DFT results

[PET-MAD-S 1.6+D3(BJ) (machine-learned potential)] rhombohedral GaLaO3 (space group R-3c), +2.4% biaxial strain in the (0001) plane, other dimensions held: strain-induced change in total energy = 17.58 meV atom⁻¹, average in-plane stress (tensile positive) = 9.578 GPa
[PET-OMAD-S (machine-learned potential)] Sc₂InN₃ (space group #71), shear strain of +6.75% between the [100] and [010] directions: strain-induced change in total energy = 22.29 meV atom⁻¹, tangential stress = 9.192 GPa
[PBEsol] In2Ga2P3As (space group R3m), +1.5% uniaxial strain along [0001]: strain-induced change in total energy = 1.976 meV atom⁻¹, axial stress under uniaxial loading (tensile positive) = 1.877 GPa
[PBE+D3(BJ)] ordered Sn₁.₅Ge₀.₅C (space group #119), uniaxially strained by +2% along [110], zero transverse strain: strain-induced change in total energy = 3.208 meV atom⁻¹, axial stress under uniaxial loading (tensile positive) = 2.729 GPa
[CHGNet 0.3.0 (machine-learned potential)] ordered In₀.₂₅Ga₀.₇₅N (space group #8), +1% biaxial strain in (100), no Poisson relaxation: strain-induced change in total energy = 2.621 meV atom⁻¹, average in-plane stress (tensile positive) = 3.183 GPa
[PET-OMat-S (machine-learned potential)] ordered Hf₀.₂Zr₀.₈N (space group #166), -2% biaxial strain parallel to (0001): strain-induced change in total energy = 12.23 meV atom⁻¹, average in-plane stress (tensile positive) = -8.407 GPa
[PET-OMat-S (machine-learned potential)] Pd₃Ni₃GeSi₂ (space group #174), +2.4% biaxial strain parallel to (0001): strain-induced change in total energy = 6.680 meV atom⁻¹, average in-plane stress (tensile positive) = 3.290 GPa
[rigid-ion Morse (force field)] BaSrTi₂O₆ (BST 50/50) (space group #225), uniaxially strained by +0.75% along [111]: strain-induced change in total energy = 0.662 meV atom⁻¹, axial stress under uniaxial loading (tensile positive) = 2.267 GPa